Relaxed structures from a DFT study of O on C's site at the perfect screw dislocation in SiC (F-43m)

They can include metastable forms and reference structures, such as a clean host or a free molecule. Learned potentials proposed many of the starting structures, and made any amorphous part.

The defect in the dipole's cell (C287OSi288), relaxed in r2SCAN:
576
Lattice="16.3671 -15.1168 1.5399 15.8743 15.1168 -1.5401 0 0 12.3218" pbc="T T T"
Si 23.153 7.871 -0.743
C 10.64 7.193 -0.571
C 21.361 7.272 -0.588
Si 10.642 5.307 -0.52
Si 12.42 7.836 -0.472
Si 19.552 10.423 -0.461
C 14.236 4.708 -0.383
C 19.583 4.756 -0.435
Si 16.011 5.356 -0.377
C 16.001 7.243 -0.413
Si 17.781 7.889 -0.44
C 12.414 9.731 -0.45
C 17.771 9.777 -0.401
Si 14.194 10.367 -0.373
Si 14.264 2.821 -0.272
C 14.168 12.253 -0.266
Si 15.934 12.907 -0.231
C 10.923 -0.392 0.049
Si 31.324 0.306 0.004
Si 23.114 0.42 -0.019
C 15.863 14.794 -0.039
Si 4.419 0.368 0.067
C 19.776 -2.812 0.307
Si 10.877 -2.28 0.297
C 4.37 2.248 0.297
Si 27.671 2.799 0.336
Si 21.551 -2.165 0.367
Si 25.607 0.41 0.361
C 9.127 -2.99 0.524
C 25.879 2.242 0.496
Si 6.144 2.869 0.503
Si 9.095 -4.817 0.603
C 6.141 4.755 0.581
C 23.401 -5.341 0.667
Si 24.058 5.354 0.71
C 24.064 7.238 0.745
C 7.284 -5.362 0.843
Si 7.936 5.341 0.814
C 7.942 7.231 0.769
Si 25.184 -4.738 0.909
C 22.26 4.78 0.928
Si 9.736 7.831 0.925
C 25.166 -2.807 0.987
Si 22.257 2.919 1.009
Si 20.464 7.905 0.989
C 20.461 9.796 1.034
Si 5.421 -2.138 1.143
C 8.27 -0.461 1.122
C 9.804 2.145 1.074
C 11.551 4.685 1.065
Si 13.33 5.329 1.13
Si 18.686 5.38 1.113
C 13.32 7.218 1.087
C 18.681 7.268 1.084
Si 15.1 7.861 1.126
Si 11.515 10.352 1.082
C 3.649 -2.801 1.199
Si 26.946 -2.227 1.207
C 20.495 2.244 1.219
Si 11.576 2.796 1.178
C 16.91 4.735 1.173
C 15.089 9.748 1.159
Si 16.865 10.396 1.163
C 15.166 2.193 1.306
Si 16.933 2.848 1.283
C 16.835 12.283 1.275
C 26.86 -0.365 1.487
C 18.76 -0.295 1.536
Si 1.743 0.337 1.544
Si 9.947 0.267 1.462
Si 15.228 0.307 1.511
Si 28.646 0.288 1.544
Si 20.5 0.355 1.459
C 13.475 -0.351 1.557
C 5.315 -0.257 1.575
C 15.397 -12.929 1.748
Si 13.52 -2.236 1.747
Si 17.169 -12.27 1.771
C 17.086 -2.834 1.766
Si 18.853 -2.179 1.782
C 28.594 2.166 1.809
Si 3.47 2.873 1.839
C 17.149 -10.384 1.878
Si 13.572 -9.79 1.923
Si 18.926 -9.736 1.939
Si 15.346 -7.257 1.919
C 15.337 -5.371 1.882
Si 17.112 -4.721 1.88
C 11.756 -2.888 1.853
C 11.796 -10.429 1.993
C 13.568 -7.904 1.955
C 18.924 -7.848 1.966
C 20.706 -5.318 2.014
Si 11.765 -4.772 1.959
Si 8.18 -2.249 2.011
Si 9.983 -7.283 2.126
Si 20.707 -7.208 2.063
C 9.986 -5.405 2.123
Si 22.496 -4.694 2.146
C 22.505 -2.792 2.054
Si 6.995 0.445 2.106
C 7.051 2.309 2.096
Si 24.966 2.855 2.145
C 24.971 4.73 2.193
Si 23.156 7.882 2.34
Si 6.377 -4.695 2.446
C 8.857 4.698 2.428
C 26.105 -5.404 2.462
C 6.385 -2.793 2.539
Si 23.102 0.454 2.517
C 23.178 2.316 2.51
Si 8.858 2.805 2.494
Si 21.362 5.392 2.509
C 10.636 7.207 2.51
C 21.364 7.276 2.497
Si 24.297 -2.249 2.587
C 19.583 4.758 2.647
Si 10.644 5.316 2.56
Si 12.42 7.838 2.61
Si 17.779 7.886 2.639
C 12.413 9.726 2.633
Si 19.55 10.418 2.618
C 27.874 -2.88 2.719
C 14.232 4.703 2.696
Si 16.009 5.353 2.703
C 16 7.24 2.666
C 17.769 9.774 2.677
Si 14.19 10.369 2.706
Si 2.727 -2.177 2.803
Si 29.636 -2.231 2.83
C 12.482 2.16 2.781
C 17.832 2.224 2.845
Si 14.257 2.814 2.809
Si 19.598 2.874 2.756
C 14.165 12.257 2.815
Si 15.931 12.91 2.853
C 21.43 -0.259 3.038
C 29.59 -0.347 3.026
Si 12.536 0.279 3.046
Si 17.877 0.338 3.044
C 10.732 -0.375 3.134
C 2.624 -0.294 3.052
C 16.13 -0.322 3.079
Si 31.341 0.309 3.078
Si 4.361 0.359 3.138
C 15.866 14.796 3.051
Si 26.047 0.279 3.165
C 18.069 -12.894 3.288
Si 14.496 -12.3 3.324
C 14.422 -2.865 3.303
Si 16.184 -2.207 3.271
C 14.476 -10.413 3.434
Si 16.252 -9.763 3.428
C 18.015 -5.339 3.447
Si 14.441 -4.75 3.414
C 19.768 -2.802 3.387
Si 10.835 -2.251 3.377
C 4.368 2.249 3.377
Si 27.69 2.804 3.425
C 19.824 -10.359 3.487
C 16.244 -7.875 3.46
Si 12.671 -7.282 3.514
Si 18.023 -7.227 3.489
C 12.667 -5.398 3.484
Si 19.795 -4.693 3.508
Si 21.538 -2.137 3.451
C 24.377 -0.466 3.481
C 25.92 2.157 3.543
Si 10.894 -9.795 3.579
Si 21.605 -9.727 3.627
C 10.89 -7.917 3.621
C 21.606 -7.846 3.635
C 9.046 -2.818 3.601
Si 6.133 2.923 3.593
C 23.405 -5.362 3.746
Si 9.065 -4.742 3.681
C 6.136 4.783 3.669
Si 23.398 -7.247 3.794
Si 24.053 5.356 3.794
C 24.06 7.24 3.829
C 7.279 -5.343 3.925
Si 7.939 5.345 3.896
C 7.942 7.232 3.852
Si 25.217 -4.818 3.984
C 22.262 4.757 4.017
Si 9.737 7.827 4.023
C 25.252 -2.99 4.061
Si 22.265 2.872 4.099
C 11.545 4.674 4.145
Si 20.459 7.904 4.071
C 20.453 9.789 4.117
Si 5.422 -2.159 4.221
C 9.784 2.117 4.177
Si 13.329 5.321 4.21
Si 18.684 5.38 4.194
C 13.321 7.208 4.165
C 18.678 7.266 4.164
Si 15.101 7.858 4.204
C 15.092 9.745 4.236
Si 11.518 10.336 4.17
Si 16.868 10.396 4.242
C 3.649 -2.811 4.277
Si 26.997 -2.28 4.279
C 20.494 2.248 4.303
Si 11.566 2.78 4.265
C 16.909 4.734 4.253
C 15.165 2.193 4.384
Si 16.932 2.848 4.363
C 16.842 12.284 4.354
Si 20.536 0.368 4.538
C 13.473 -0.354 4.606
C 27.043 -0.39 4.555
C 5.255 -0.291 4.632
C 18.777 -0.287 4.618
Si 1.748 0.338 4.637
Si 15.224 0.305 4.574
Si 28.738 0.282 4.623
Si 6.976 0.417 4.622
Si 9.901 0.241 4.721
C 15.406 -12.922 4.824
Si 17.173 -12.268 4.848
Si 13.516 -2.239 4.816
C 11.751 -2.894 4.91
C 17.087 -2.831 4.851
Si 18.853 -2.171 4.865
C 28.62 2.164 4.891
Si 3.471 2.875 4.923
C 17.153 -10.381 4.958
Si 13.576 -9.787 5.001
Si 18.928 -9.736 5.02
C 13.569 -7.901 5.039
C 18.923 -7.85 5.046
Si 15.347 -7.255 5.002
C 15.338 -5.368 4.965
Si 11.763 -4.776 5.027
Si 17.113 -4.718 4.963
C 11.797 -10.428 5.073
Si 20.705 -7.215 5.141
C 20.699 -5.329 5.092
C 22.487 -2.824 5.109
Si 9.981 -7.284 5.189
C 9.983 -5.405 5.174
Si 22.487 -4.712 5.216
C 24.38 -0.476 5.153
C 7.04 2.24 5.154
Si 24.96 2.806 5.196
Si 8.173 -2.3 5.268
C 24.968 4.697 5.259
Si 23.153 7.872 5.423
Si 6.367 -4.709 5.536
Si 24.293 -2.306 5.478
C 8.848 4.69 5.507
C 26.105 -5.41 5.573
C 6.366 -2.821 5.642
C 8.262 -0.47 5.608
C 23.165 2.243 5.609
Si 8.837 2.796 5.572
Si 10.642 5.303 5.641
Si 21.359 5.395 5.582
C 10.641 7.187 5.59
C 21.36 7.274 5.575
C 19.581 4.759 5.728
C 16.001 7.242 5.748
Si 12.425 7.822 5.689
Si 17.78 7.889 5.72
C 12.425 9.705 5.71
Si 19.551 10.423 5.7
C 27.877 -2.898 5.824
Si 19.595 2.874 5.836
C 14.235 4.707 5.778
Si 16.011 5.355 5.784
C 17.771 9.777 5.759
Si 14.198 10.358 5.786
Si 2.733 -2.171 5.883
Si 29.64 -2.242 5.922
C 12.499 2.164 5.863
C 17.829 2.225 5.926
Si 14.264 2.82 5.889
C 14.18 12.245 5.893
Si 15.941 12.905 5.93
Si 26.019 0.244 6.037
C 29.594 -0.357 6.138
C 2.657 -0.287 6.139
C 21.384 -0.291 6.128
Si 12.618 0.278 6.124
Si 17.87 0.339 6.118
Si 23.101 0.42 6.134
C 15.875 14.792 6.13
C 10.923 -0.392 6.21
C 16.114 -0.32 6.158
Si 31.343 0.306 6.171
Si 4.419 0.368 6.228
C 18.071 -12.892 6.37
Si 14.509 -12.296 6.402
C 14.411 -2.861 6.383
Si 16.177 -2.206 6.352
C 14.481 -10.41 6.514
Si 16.256 -9.76 6.508
C 16.247 -7.874 6.541
C 18.016 -5.341 6.528
Si 14.435 -4.748 6.495
C 19.771 -2.81 6.47
Si 10.877 -2.28 6.458
Si 21.544 -2.158 6.527
C 4.37 2.249 6.458
Si 27.686 2.784 6.483
C 19.826 -10.356 6.569
Si 12.666 -7.28 6.595
Si 18.025 -7.228 6.569
C 12.658 -5.394 6.566
Si 19.796 -4.698 6.589
C 25.907 2.115 6.589
Si 10.886 -9.803 6.656
Si 21.605 -9.719 6.717
C 10.88 -7.912 6.701
C 21.607 -7.837 6.72
C 9.127 -2.989 6.686
Si 6.144 2.869 6.664
C 6.141 4.755 6.743
C 23.401 -5.346 6.826
Si 9.095 -4.817 6.766
Si 23.401 -7.239 6.876
Si 24.065 5.339 6.87
C 7.942 7.229 6.93
C 24.066 7.228 6.91
C 7.284 -5.361 7.007
Si 7.936 5.339 6.975
Si 25.187 -4.75 7.063
C 25.173 -2.826 7.141
C 22.262 4.781 7.092
Si 9.736 7.823 7.085
C 9.804 2.145 7.236
Si 22.261 2.922 7.17
C 11.551 4.683 7.227
C 18.68 7.268 7.245
Si 20.463 7.905 7.151
C 20.46 9.796 7.196
Si 11.526 10.317 7.232
Si 26.961 -2.264 7.348
Si 5.421 -2.137 7.305
C 8.27 -0.461 7.283
Si 11.575 2.795 7.339
C 16.909 4.735 7.335
Si 13.331 5.325 7.293
Si 18.685 5.382 7.275
C 13.322 7.212 7.252
Si 15.101 7.857 7.288
C 15.091 9.743 7.321
Si 16.866 10.394 7.325
C 3.649 -2.801 7.36
C 20.497 2.25 7.383
Si 16.932 2.849 7.446
C 16.837 12.28 7.438
C 15.165 2.193 7.469
C 26.861 -0.384 7.618
Si 9.947 0.266 7.624
Si 20.493 0.36 7.62
C 13.474 -0.351 7.719
C 5.315 -0.256 7.737
C 18.757 -0.293 7.702
Si 1.75 0.337 7.709
Si 15.226 0.307 7.674
Si 28.663 0.278 7.683
C 15.41 -12.924 7.907
Si 17.175 -12.267 7.931
C 17.085 -2.834 7.929
Si 13.519 -2.237 7.909
Si 18.851 -2.177 7.945
C 17.154 -10.38 8.039
C 15.336 -5.371 8.044
Si 17.112 -4.72 8.042
C 11.755 -2.889 8.014
C 28.603 2.158 7.967
Si 3.472 2.875 8.001
C 11.793 -10.441 8.149
Si 13.574 -9.793 8.079
Si 18.929 -9.733 8.1
C 13.566 -7.906 8.117
C 18.926 -7.846 8.127
Si 15.346 -7.257 8.08
Si 11.764 -4.773 8.12
Si 20.709 -7.206 8.223
C 20.708 -5.316 8.175
C 22.511 -2.792 8.212
Si 8.18 -2.249 8.172
Si 9.984 -7.287 8.288
C 9.985 -5.408 8.285
Si 22.5 -4.695 8.303
Si 6.995 0.445 8.267
C 7.051 2.309 8.257
Si 24.993 2.781 8.274
C 24.988 4.677 8.341
Si 23.156 7.879 8.499
C 26.108 -5.412 8.622
Si 6.376 -4.695 8.608
Si 23.135 0.44 8.642
C 8.857 4.698 8.589
C 6.384 -2.793 8.701
Si 24.305 -2.255 8.722
C 23.186 2.301 8.668
Si 8.858 2.805 8.655
Si 10.644 5.315 8.722
Si 21.363 5.391 8.67
C 10.636 7.207 8.673
C 21.363 7.275 8.658
C 19.584 4.759 8.809
C 16 7.239 8.829
Si 12.421 7.833 8.774
Si 17.779 7.886 8.802
C 12.412 9.723 8.798
C 17.769 9.773 8.84
Si 19.549 10.417 8.78
C 27.894 -2.917 8.86
C 12.481 2.16 8.943
Si 19.599 2.875 8.918
C 14.231 4.702 8.86
Si 16.009 5.352 8.865
Si 14.192 10.362 8.869
Si 29.653 -2.253 8.983
Si 2.728 -2.178 8.965
C 17.833 2.225 9.007
Si 14.256 2.814 8.971
C 14.164 12.251 8.979
Si 15.933 12.905 9.015
C 29.581 -0.361 9.187
C 2.626 -0.294 9.217
C 16.13 -0.322 9.242
C 21.459 -0.259 9.184
Si 26.063 0.245 9.247
Si 12.535 0.278 9.208
Si 17.877 0.34 9.208
Si 31.346 0.305 9.237
C 15.858 14.791 9.214
C 10.731 -0.375 9.295
Si 4.362 0.359 9.301
Si 16.184 -2.207 9.434
C 18.072 -12.893 9.45
Si 14.503 -12.301 9.478
C 14.421 -2.866 9.465
C 19.775 -2.799 9.548
Si 10.834 -2.252 9.538
C 4.368 2.25 9.539
C 14.476 -10.415 9.594
C 19.826 -10.357 9.649
Si 16.254 -9.763 9.588
C 16.245 -7.875 9.621
Si 18.025 -7.226 9.65
C 12.666 -5.402 9.646
C 18.018 -5.338 9.608
Si 14.44 -4.752 9.576
Si 21.548 -2.137 9.611
C 24.428 -0.474 9.621
Si 27.697 2.795 9.571
Si 10.896 -9.81 9.735
Si 12.67 -7.287 9.676
Si 19.798 -4.691 9.67
C 25.955 2.089 9.709
Si 21.606 -9.725 9.788
C 10.889 -7.929 9.782
C 21.608 -7.842 9.796
Si 9.065 -4.743 9.842
C 9.045 -2.82 9.762
Si 6.133 2.924 9.755
C 6.137 4.785 9.83
C 23.41 -5.356 9.906
Si 24.057 5.342 9.944
Si 23.401 -7.245 9.955
C 7.943 7.236 10.014
C 24.063 7.229 9.981
C 7.279 -5.345 10.086
Si 25.221 -4.822 10.142
Si 7.94 5.347 10.058
C 25.265 -2.977 10.213
C 22.266 4.751 10.175
Si 9.736 7.831 10.185
Si 20.459 7.903 10.231
C 9.784 2.118 10.338
Si 22.273 2.865 10.257
C 11.545 4.675 10.307
C 13.32 7.212 10.331
C 18.678 7.266 10.326
C 20.453 9.789 10.278
Si 11.508 10.345 10.328
C 3.649 -2.812 10.439
Si 27.019 -2.379 10.379
Si 5.423 -2.159 10.383
O 27.15 -0.545 10.424
Si 11.566 2.781 10.426
C 16.909 4.734 10.415
Si 13.328 5.322 10.373
Si 18.684 5.38 10.355
Si 15.101 7.858 10.368
C 15.091 9.746 10.401
Si 16.868 10.396 10.405
C 15.165 2.193 10.546
C 20.501 2.244 10.461
Si 16.932 2.848 10.524
C 16.84 12.283 10.517
Si 15.224 0.305 10.735
Si 20.555 0.364 10.689
C 13.473 -0.354 10.767
C 5.256 -0.291 10.794
C 18.79 -0.286 10.777
Si 1.746 0.336 10.8
Si 28.76 0.267 10.761
Si 6.977 0.417 10.783
Si 9.901 0.242 10.882
C 15.402 -12.928 10.985
Si 17.172 -12.269 11.01
C 17.09 -2.831 11.011
Si 13.515 -2.24 10.977
Si 18.859 -2.171 11.026
C 28.578 2.116 11.047
C 17.151 -10.384 11.119
C 15.338 -5.37 11.126
Si 17.114 -4.719 11.124
C 11.751 -2.895 11.071
Si 3.47 2.874 11.085
C 11.797 -10.44 11.235
Si 13.575 -9.793 11.161
Si 18.928 -9.736 11.181
C 13.568 -7.906 11.201
C 18.924 -7.849 11.206
Si 15.346 -7.258 11.162
Si 11.762 -4.778 11.188
Si 9.982 -7.289 11.348
Si 20.707 -7.213 11.302
C 9.982 -5.409 11.334
C 20.705 -5.324 11.252
C 22.507 -2.813 11.266
C 24.438 -0.455 11.291
C 7.04 2.241 11.315
Si 22.495 -4.705 11.378
Si 8.174 -2.3 11.429
Si 24.967 2.816 11.362
C 24.969 4.702 11.413
Si 24.315 -2.288 11.645
C 26.101 -5.401 11.735
Si 6.366 -4.709 11.695
Si 8.838 2.798 11.733
C 8.848 4.692 11.668
Si 21.361 5.393 11.741
C 6.366 -2.821 11.802
C 8.262 -0.47 11.768
C 23.171 2.238 11.769
C 27.853 -2.85 11.966
Si 2.733 -2.172 12.044
C 12.499 2.164 12.024
Si 19.597 2.871 11.995
Si 29.636 -2.245 12.084
C 17.831 2.224 12.085
C 29.542 -0.363 12.285
C 2.655 -0.288 12.3
C 16.117 -0.32 12.317
C 21.398 -0.305 12.281
Si 12.618 0.279 12.285
Si 17.876 0.338 12.276
C 18.067 -12.894 12.532
C 14.412 -2.861 12.544
Si 16.179 -2.206 12.512
Si 14.498 -12.318 12.562
C 14.468 -10.427 12.676
C 19.825 -10.357 12.73
Si 16.25 -9.769 12.669
C 16.243 -7.881 12.701
Si 18.023 -7.231 12.73
C 12.658 -5.394 12.726
C 18.016 -5.343 12.688
Si 14.435 -4.749 12.656
Si 10.888 -9.804 12.818
Si 12.666 -7.281 12.756
Si 19.797 -4.699 12.75
Si 21.605 -9.719 12.878
C 10.881 -7.912 12.861
C 21.607 -7.836 12.881
Si 23.401 -7.235 13.039
